Calculated properties

Formula; Theory; Remark; Distance to the nearest Rh atom (at its lowest site) [Å]; Height above the clean surface's outermost atom (at its lowest site) [Å]; Bader charge (at its lowest site) [e]; Magnitude of its Hirshfeld spin moment (at its lowest site) [μB]
single Rh adatom on 0.25 ML I/Rh(111); DFT-PBEsol; the added element's arrangement is assumed; 2.57; -0.04; -0.06; 0.00